Calculated properties

1. SiC [F-43m], Ta on Si's site at the Si core of the 30° Shockley partial, Burgers vector 1/6⟨112⟩, line along ⟨110⟩, glide plane (111), core structure: glide set, with its core atoms paired along the line, one defect per 12.3 Å of line: dielectric-dependent r2SCAN hybrid on r2SCAN geometries (remark: the same calculation in r2SCAN missed its lab check in Si) E_b to the dislocation (q = +1, E_b > 0 attractive) 0.74 eV
2. silicon [Fd-3m, #227], Cr dopant on the Si lattice site at the Shockley partial with 30° between its line and Burgers vector, Burgers vector 1/6⟨112⟩, line along ⟨110⟩, glide plane (111), core structure: glide set, with its core atoms paired along the line, one defect per 15.4 Å of line: r2SCAN meta-GGA (remark: this method missed its lab check) defect–dislocation binding energy at midgap E_F, q = -1 at the core and q = 0 in the bulk, positive for attraction 0.53 eV, E_b to the dislocation (q = 0, E_b > 0 attractive) 0.49 eV, E_b to the dislocation (q = -1, E_b > 0 attractive) 0.92 eV
3. gallium arsenide [F-43m, #216], Cu interstitial at the perfect screw dislocation, Burgers vector 1/2⟨110⟩, line along ⟨110⟩, core structure: glide set, reconstructed with a double period, one defect per 16.0 Å of line: r2SCAN meta-GGA (remark: this method missed its lab check in Si; the core shifts or is rebuilt, so it depends on the defects' spacing) E_b to the dislocation (E_b > 0 attractive), E_F − E_VBM = 0.14 eV 0.96 eV, E_b to the dislocation (E_b > 0 attractive), E_F − E_VBM = 0.79 eV 1.50 eV
4. indium phosphide [F-43m, #216], silicon on the phosphorus sublattice at the P core of an undissociated 60° perfect dislocation, Burgers vector 1/2⟨110⟩, line along ⟨110⟩, glide plane (111), core structure: glide set, with a 5/7 ring and a single period, one defect per 16.7 Å of line: r2SCAN meta-GGA (remark: this method missed its lab check in Si; includes the potential of a charged line, which depends on the cell) E_b to the dislocation (E_b > 0 attractive), E_F − E_VBM = 0.53 eV 1.47 eV, E_b to the dislocation (E_b > 0 attractive), E_F − E_VBM = 0.89 eV 0.75 eV